DFT results

Ca3InO [Pm-3m] by r2SCAN => permittivity at 633 nm (ε1) 5.9, permittivity at 633 nm (ε2) 5.0
Ni4Zn3Sn [I4/mmm] by r2SCAN => plasma frequency 5.81 eV, rms Fermi velocity 5.25 ×10⁵ m/s, resistivity times mean free path 8.90 ×10⁻¹⁶ Ω m², lowest plasma frequency 5.34 eV, highest plasma frequency 6.65 eV, resistivity times mean free path along best axis 8.63 ×10⁻¹⁶ Ω m²
ScFe₂Ba₃O₉ [P3̄m1, no. 164] by HSE06 => calculated gap of one spin 2.50 eV
La₈PTe₄S₃ [R3̄m, no. 166] by r2SCAN+rVV10 => energy of formation -2.10 eV/atom
ZnRhNiSc [F4̄3m, no. 216] by r2SCAN => absorption of a small sphere in water (400 to 700 nm) 18 μm²/μm³, absorption of a small sphere in water (700 to 1350 nm) 5.3 μm²/μm³
ZnCoKH₆ [P312, no. 149] by r2SCAN => field gradient Vzz (H) 1.05 ×10²¹ V/m², field gradient's asymmetry (H) 0.53, quadrupole coupling size (H) 0.072 MHz, highest NQR line (H) 0.064 MHz
ordered ScSb₀.₇₅P₀.₂₅ [Cmmm, no. 65] by r2SCAN => states at the Fermi level per eV per atom of its element (Sc 3d) 0.20, states at the Fermi level per eV per atom of its element (Sb 5s) 0.001, states at the Fermi level per eV per atom of its element (Sb 5p) 0.10, states at the Fermi level per eV per atom of its element (P 3p) 0.055
In₅Co₂Nb₄ [P2/m, no. 10] by r2SCAN => field gradient Vzz (Co) -4.99 ×10²¹ V/m², field gradient's asymmetry (Co) 0.99, quadrupole coupling size (Co) 50.7 MHz, highest NQR line (Co) 9.72 MHz
Cd₃B₂O₆ [Pnnm, no. 58] by HSE06 => calculated band gap 3.23 eV
Ag₂GeAsSe₄ [P1, no. 1] by r2SCAN => states at the Fermi level 0.50 per eV per atom
Ti₅Si₂Sb₂ [Cmce, no. 64] by r2SCAN => calculated band gap 0.00 eV
Ba3Fe2TiO9 [P-3m1] by r2SCAN+U => calculated least direct gap 0.95 eV